At the DFT (PBE) level, the (101) face of tetragonal BCo<sub>2</sub> [I4/mcm, tetragonal] (film 8.1 angstroms in thickness) shows a net magnetization of 0.72 Bohr magnetons per atom. At the LAK level, cubic O<sub>3</sub>Re (remark: doubtful) shows an electronic DOS in a window of about ±0.4 eV centered on the Fermi energy of 0.254 states/eV per atom. At the DFT (PBE) level, a neutral Si vacancy defect (site 1 of 3) in triclinic Ge<sub>3</sub>Si<sub>3</sub>Sn<sub>2</sub> [P1, triclinic] (32-atom host supercell) shows a mean outward relaxation of the nearest neighbours around the defect of -0.399 Å and a maximum atomic displacement in the host lattice of 0.595 Å. At the r2SCAN+rVV10 level, TaMo [Pm-3m] (remark: doubtful) shows an electronic DOS in a window of about ±0.4 eV centered on the Fermi energy of 0.638 states/eV per atom. At the DFT (PBEsol) level, the (11-20) face of trigonal Pb<sub>2</sub>SSe [P3m1, trigonal] (film 10.1 angstroms in thickness) shows a surface energy σ of 0.15 J m-2. According to RPBE, a neutral Hf vacancy defect (next to 1 S and 5 Se) in monoclinic Hf<sub>3</sub>SSe<sub>5</sub> [Cm, monoclinic] (27-atom supercell, elemental reference states) (remark: doubtful: it includes the strain energy of another functional's geometry) has a defect formation enthalpy ΔH<sub>f</sub> of 6.73 eV. According to DFT (PBEsol), a freestanding sheet of STeTi (remark: doubtful) has an E<sub>vac</sub> − E<sub>F</sub> of 5.10 eV. According to r2SCAN meta-GGA, wurtzite CdSe [P6<sub>3</sub>mc, hexagonal] has a calculated bandgap of 1.10 eV. Experimentally, it has a band gap of 1.7 eV (bulk).